r2SCAN run on BaTa2O6 (space group P-31m, no. 162), (0001)-plane biaxial strain: +1.6% finished: strain normal to the (0001) plane = -1.688 %
r2SCAN+D3(BJ) run on GaBNAs (space group P-6m2), +1% biaxial strain in the (0001) plane finished: strain normal to the (0001) plane = -0.052 %
r2SCAN run on SnGeSSe (space group R3m, no. 160), (0001)-plane biaxial strain: +3% finished: strain normal to the (0001) plane = -4.785 %
r2SCAN run on InGa2N3 (space group P3m1, no. 156), (0001)-plane biaxial strain: +2.4% finished: strain normal to the (0001) plane = -1.192 %
r2SCAN+D3(BJ) run on VS2 (space group R-3m), -0.8% biaxial strain in the (0001) plane finished: strain normal to the (0001) plane = 1.152 %
r2SCAN+D3(BJ) run on HfPt2Se5Te (space group P3m1, no. 156), (0001)-plane biaxial strain: -2.4% finished: strain normal to the (0001) plane = 3.694 %
r2SCAN+D3(BJ) run on TaSe2 (space group P-6m2), -2% biaxial strain in the (0001) plane finished: strain normal to the (0001) plane = 0.594 %
r2SCAN+D3(BJ) run on YHBr2 (space group P63/mmc, no. 194), (0001)-plane biaxial strain: +2.4% finished: strain normal to the (0001) plane = -1.122 %
r2SCAN run on Sr2AsCl (space group R-3m, no. 166), (0001)-plane biaxial strain: +2% finished: strain normal to the (0001) plane = -1.875 %
r2SCAN run on B2NP (space group R3m, no. 160), (0001)-plane biaxial strain: +0.75% finished: strain normal to the (0001) plane = -0.170 %
r2SCAN run on ilmenite-type CaSnO3, (0001)-plane biaxial strain: +2% finished: strain normal to the (0001) plane = -1.695 %
r2SCAN run on CaZn3SeTe3 (space group R3m, no. 160), (0001)-plane biaxial strain: +1.6% finished: strain normal to the (0001) plane = -1.069 %
r2SCAN run on GaAlBAs3 (space group P3m1, no. 156), (0001)-plane biaxial strain: +3% finished: strain normal to the (0001) plane = -1.151 %
HSE06 run on ScIn3GaN5 (space group R3m, no. 160), (0001)-plane biaxial strain: -0.75% finished: strain normal to the (0001) plane = 0.468 %
r2SCAN run on MgCdZnS3 (space group P3m1, no. 156), (0001)-plane biaxial strain: -2.4% finished: strain normal to the (0001) plane = 1.827 %
HSE06 run on In2Al2P3As (space group R3m), +3% biaxial strain in the (0001) plane finished: strain normal to the (0001) plane = -1.535 %
r2SCAN+D3(BJ) run on Sn3S5Se (space group P31m, no. 157), (0001)-plane biaxial strain: -0.75% finished: strain normal to the (0001) plane = 0.581 %
r2SCAN run on NaFeS3 (space group R-3), +1% biaxial strain in the (0001) plane finished: strain normal to the (0001) plane = -0.940 %
r2SCAN run on In2Ga2Sb3As (space group P3m1, no. 156), (0001)-plane biaxial strain: -1.5% finished: strain normal to the (0001) plane = 0.686 %
r2SCAN run on V5Mo (space group P-3m1, no. 164), (0001)-plane biaxial strain: +2.4% finished: strain normal to the (0001) plane = -3.827 %
r2SCAN run on In3Al2PSb4 (space group R3m, no. 160), (0001)-plane biaxial strain: +1% finished: strain normal to the (0001) plane = -0.535 %
HSE06 run on BaCN2 (space group R-3m, no. 166), (0001)-plane biaxial strain: -1% finished: strain normal to the (0001) plane = 0.808 %
PBEsol run on ScInGa2N4 (space group R-3m, no. 166), (0001)-plane biaxial strain: +1.2% finished: strain normal to the (0001) plane = -0.563 %
r2SCAN run on In3AlSe6 (space group R3, no. 146), (0001)-plane biaxial strain: +1.5% finished: strain normal to the (0001) plane = -1.167 %